First-principles data

HgTl2SnI4 (C2/m), (010) surface, 11.6 Å film by DFT-r2SCAN → E_vac − E_CBM 3.59 eV
tetragonal HfGeO4(100) surface (I41/amd, no. 141), 10.0 Å slab by HSE12s → E_vac − E_CBM 3.21 eV
rhombohedral GeSbTe3 (R-3, no. 148), 2D slab, number of layers: 1 by r2SCAN+D3(BJ)-ATM → E_vac − E_CBM 4.09 eV
tetragonal Tl2ZnF4(001) surface (I4/mmm, no. 139), 20.7 Å slab by HLE16 → E_vac − E_CBM 1.76 eV
orthorhombic GeAs2 (Pbam, no. 55), 2D slab, 2 layers thick by HSE06+D3(BJ) → E_vac − E_CBM 3.85 eV
orthorhombic Zn2GaNO2(100) surface (Cmc21, no. 36), 4.8 Å slab by vdW-DF3-opt1 → E_vac − E_CBM 4.09 eV
orthorhombic BeGeN2(010) surface (Pna21, no. 33), 11.8 Å slab by DFT-HSE06 → E_vac − E_CBM 2.83 eV
θ-Al2O3(100) surface (C2/m, no. 12), 17.2 Å slab by DFT-r2SCAN → E_vac − E_CBM 1.88 eV [experiment: Al2O3 (phase not stated): electron affinity 1.92 eV]